Computed values

SmBS3 [Pna21] by r2SCAN => ΔE(VB1–VB2) 0.00 eV
KTm2Cu3Se5 [Cmcm] by r2SCAN => ΔE(VB1–VB2) 0.07 eV
NaSiBO₄ [P6₃, hexagonal] by r2SCAN => ΔE(VB1–VB2) 0.07 eV
W₂ZrO₈ [P3̄m1, trigonal] by r²SCAN+rVV10 => ΔE(VB1–VB2) 0.00 eV
AgI₄ [P1, triclinic] by r²SCAN+rVV10 => ΔE(VB1–VB2) 0.10 eV
SrSiN₂ [C2/c, monoclinic] by r2SCAN => ΔE(VB1–VB2) 0.00 eV
C₂₃H₁₄O [P1̄, triclinic] by r²SCAN+rVV10 => ΔE(VB1–VB2) 0.13 eV
CdSb₂S₄ [C2/m, monoclinic] by r²SCAN+rVV10 => ΔE(VB1–VB2) 0.13 eV
SnTiGeO₆ [P3̄1c, trigonal] by r2SCAN => ΔE(VB1–VB2) 0.02 eV
Rb3Ho(PO4)2 [P-3m1] by r2SCAN => ΔE(VB1–VB2) 0.00 eV
C₁₀H₆O₄N₄ [Fmmm, orthorhombic] by r²SCAN+rVV10 => ΔE(VB1–VB2) 0.25 eV
Ga(NH3)2Cl3 [C2/m] by r²SCAN+rVV10 => ΔE(VB1–VB2) 0.46 eV
InBi₃Te₆ [Cmc2₁, orthorhombic] by r²SCAN+rVV10 => ΔE(VB1–VB2) 0.01 eV
MgCaSrP₂ [Cmc2₁, orthorhombic] by r²SCAN+rVV10 => ΔE(VB1–VB2) 0.14 eV
GaYCs₂Br₆ [P2₁/c, monoclinic] by r²SCAN+rVV10 => ΔE(VB1–VB2) 0.00 eV
SrGaF5 [P212121] by r2SCAN => ΔE(VB1–VB2) 0.00 eV
CaRbBr₂F [P4/mmm, tetragonal] by r²SCAN+rVV10 => ΔE(VB1–VB2) 0.10 eV
CaTeF₆ [C2/m, monoclinic] by r2SCAN => ΔE(VB1–VB2) 2.68 eV
TlK₂CsBr₄ [P2/m, monoclinic] by r²SCAN+rVV10 => ΔE(VB1–VB2) 0.49 eV
AgRbTeCl₆ [P312, trigonal] by r²SCAN+rVV10 => ΔE(VB1–VB2) 0.00 eV
HgRbCs₂F₅ [Immm, orthorhombic] by r2SCAN => ΔE(VB1–VB2) 0.28 eV
ordered La₂Se₂.₅S₀.₅ [Immm, orthorhombic] by r²SCAN+rVV10 => ΔE(VB1–VB2) 0.02 eV
Al₂Ca₂SiO₇ [P2₁, monoclinic] by r2SCAN => ΔE(VB1–VB2) 0.04 eV
SnTlBrF₂ [P2₁/m, monoclinic] by r²SCAN+rVV10 => ΔE(VB1–VB2) 0.21 eV